LDA (CP2K, on a learned potential's structure) gives a Σ = 7 (123) CSL boundary in copper with both its loose-site atom and its tight-site atom missing a specific resistance γR of 0.156 fΩ m².

LDA (CP2K, on a learned potential's structure) predicts that a Σ9(221) grain boundary in Cu with S at interstitial site 1 has a specific resistance γR of 0.703 fΩ m².

r2SCAN (CP2K, on a learned potential's structure, mesh ang: 28, transmission mesh ang: 130) gives a (10-11) grain boundary in ruthenium doped substitutionally with sulfur at the site of large local atomic volume a specific resistance γR of 0.618 fΩ m².

LDA (CP2K, unrelaxed, basis: double-ζ polarised, grid ry: 600, mesh ang: 24, reach ang: 12, transmission mesh ang: 130) predicts that the (11-23) ruthenium grain boundary has a specific resistance γR of 0.651 fΩ m².

r2SCAN (CP2K, on a learned potential's structure, mesh ang: 28, transmission mesh ang: 130) gives a Ru (10-13) grain boundary with O at interstitial site 1, substitutional C at the loose site and substitutional S at the tight site a specific resistance γR of 1.288 fΩ m².

LDA (CP2K, on a learned potential's structure, mesh ang: 28, transmission mesh ang: 130) gives a Σ13(320) grain boundary in Cu with O for its roomy atom and its tight atom taken out a specific resistance γR of 0.685 fΩ m².

r2SCAN (our DFT code, on a learned potential's structure, lead ang: 30, mesh ang: 28, transmission mesh ang: 130) predicts that the Mo Σ3(111) GB with interstitial C at site 1 has a specific resistance γR of 1.134 fΩ m².

r2SCAN (our DFT code, on a learned potential's structure, transmission mesh ang: 130) gives a Σ11(332) grain boundary in Mo with O for its roomy atom a specific resistance γR of 0.921 fΩ m².

LDA (CP2K, unrelaxed, basis: double-ζ polarised, mesh ang: 28, transmission mesh ang: 130) gives a Σ3 (111) twin boundary in iridium with silicon replacing the host atom at one spacious site per 2 boundary unit cells a specific resistance γR of 0.712 fΩ m².

r2SCAN (CP2K, on a learned potential's structure, mesh ang: 28, transmission mesh ang: 130) predicts that a (10-11) grain boundary in Ru with N in hole 1, in a 2-fold cell has a specific resistance γR of 0.57 fΩ m².

r2SCAN (our DFT code, on a learned potential's structure) gives a Σ3(112) grain boundary in Mo with O at interstitial site 1 and C at interstitial site 2, in a 2-fold supercell a specific resistance γR of 1.335 fΩ m².

r2SCAN (our DFT code, on a learned potential's structure) predicts that a Σ3(111) GB in pure Mo has a specific resistance γR of 0.758 fΩ m².

r2SCAN (our DFT code, on a learned potential's structure, mesh ang: 28, transmission mesh ang: 130) gives a Σ11(332) grain boundary in W with B in hole 2 and N in hole 3 and Si for its roomy atom a specific resistance γR of 2.306 fΩ m².

r2SCAN (CP2K, on a learned potential's structure, mesh ang: 28, transmission mesh ang: 130) gives a Σ9(114) grain boundary in Mo with S in hole 1 and S for its tight atom a specific resistance γR of 1.274 fΩ m².

r2SCAN (our DFT code, on a learned potential's structure) predicts that a Σ5 (100) twist boundary in copper with oxygen occupying interstice 2 and sulfur replacing the host atom at the compressed site has a specific resistance γR of 1.082 fΩ m².

r2SCAN (our DFT code, lead ang: 30) predicts that a Σ17(223) grain boundary in Co with N in hole 1 has a specific resistance γR of 0.915 fΩ m².